Simulation summary

- arsenic at the coincidence-lattice interface of copper (111) with the nitrogen-terminated (111) face of TiN, areal solute density 1/0.66 nm⁻², commensurate 4:3 surface cells, θ = 30°, ε(TiN) = -2.4%, -2.4%: RPBE (remark: not checked against measurements; an idealized interface, with no sites tried inside the TiN) segregation energy from a substitutional site in bulk Cu (negative if bound) (most stable site) 0.09 eV
- Bi at a Σ = 13 (431)[$\bar{1}$11] symmetric tilt GB in face-centred cubic Cu, substitutional at the most open Cu site, one solute per 0.98 nm²: r²SCAN (remark: this method missed its lab check) segregation energy from a substitutional site in bulk Cu (negative if bound) -1.47 eV
- Ga at the Cu(111)/β-Si$_3$N$_4$(0001) coincidence interface, solute at the most open of the Cu sites, 0.50 nm² of interface per solute, matching 9:1 surface unit cells, rotated 0°, Si$_3$N$_4$ at -0.3% and -0.3% strain: r²SCAN (remark: not checked against measurements; an idealized interface, with no sites tried inside the Si3N4) segregation energy from a substitutional site in bulk Cu (negative if bound) -0.15 eV